First-principles data

Calculations on Ag-site Cu in tetragonal ScPt$_{2}$Ag in #139 (1 in 8) with r²SCAN+SOC (remark: doubtful: it includes the strain energy of another functional's geometry) yield a substitution energy of -0.24 eV.
Calculations on Sb-site Sn (next to 6 Zr) in trigonal HfZrBiSb in #164 (1 in 8) with PET-OMAD-S (machine-learned potential) yield a substitution energy of 0.37 eV.